Simulation summary

Calculations on an In atom (bonded to 5 O; 2.36 Å from the defect) at an O vacancy holding one H (charge +1; as H on metal; the missing O was bonded to 2 In and 1 Ga; nearest metals Ga at 1.8 Å, In at 2.3 Å, In at 2.4 Å, Ga at 3.3 Å and Zn at 3.4 Å) in a-InGaZnO4 at a low density of 4.75 g/cm³ with DFT (r2SCAN) (remark: not checked against measurements; a learned potential made the glass; without the cell's charged background, about 0.2 eV higher per unit of positive charge; with the core hole its sign may differ) yield an initial-state In 1s binding energy relative to the average for indium in the defect-free film of 0.89 eV and a ΔE_B(In 1s, initial state) with respect to the same site in the defect-free cell of 0.54 eV.